DFT results

crystal, case, theory, remark, lower limit of log10 of the uptake rate on NH-covered TaN over that on SiOCH (150 °C), upper limit of log10 of the uptake rate on NH-covered TaN over that on SiOCH (150 °C)
"θ-TaN(0001), with a full layer of NH in the places of the next N versus methylated amorphous SiO2 (a model of SiOCH), with 2.8 Si-CH3 and 1.4 OH per nm²", "initial uptake of bis(ethylcyclopentadienyl)ruthenium with no inhibitor, precursor at 10 Pa", transition-state theory on r²SCAN+rVV10 (no better than guessing on published processes), "this method missed its lab check on sticking probabilities; first steps on ideal surfaces, not a film's selectivity; one patch of a glass that a learned potential made; the limits are for a further step that takes 1 s or no time; the slab may have a lower form; this approach missed its lab check on selectivity; uptake on SiOCH may be too high", -13.5, -9.5